First-principles data

DFT (r2SCAN) gives Sc substituting for Hf (6-fold site) in Hf5IrGa2 in Fmmm (1 in 20) an electronic DOS in a window of about ±0.4 eV centered on the Fermi energy of 0.934 states/eV per atom. SOGGA gives Fe substituting for Cr in tetragonal Ti₂CrAg in No. 123 (12.5% Fe) an electronic DOS in a window of about ±0.4 eV centered on the Fermi energy of 0.945 states/eV per atom. DFT (PBEsol) gives rhombohedral Ag₂Pt₃Cu₃ in No. 166 an electronic DOS in a window of about ±0.4 eV centered on the Fermi energy of 0.452 states/eV per atom and an energy of mixing ΔE_mix (reference states: Pt₅Cu₃ and Ag₅Cu₃, both in space group R3̄m) of 18.87 meV per atom. DFT (r2SCAN) predicts that In substituting for Au in orthorhombic Y₅Rh₂Au in No. 69 (1 in 4) has an electronic DOS in a window of about ±0.4 eV centered on the Fermi energy of 0.823 states/eV per atom. SCAN+rVV10 gives monoclinic ordered Mg₂.₅Zn₀.₅In in No. 12 an electronic DOS in a window of about ±0.4 eV centered on the Fermi energy of 0.363 states/eV per atom. rVV10 gives monoclinic HfZrTaTe₂Se₄ in No. 8 an electronic DOS in a window of about ±0.4 eV centered on the Fermi energy of 0.453 states/eV per atom and an energy of mixing ΔE_mix (reference states: HfZrTaTe₆ and HfZrTaSe₆, both in space group Cm) of 14.86 meV per atom. hybrid DFT (HSE06) predicts that Cu substituting for Ag (site 3 of 3) in ZrAg5 in P4/mmm (1 in 20) has an electronic DOS in a window of about ±0.4 eV centered on the Fermi energy of 0.446 states/eV per atom. DFT (r2SCAN) gives Bi substituting for Sb (site 3 of 4) in La4Ni3Sb8 in P-4m2 (12.5% Bi) an electronic DOS in a window of about ±0.4 eV centered on the Fermi energy of 0.537 states/eV per atom.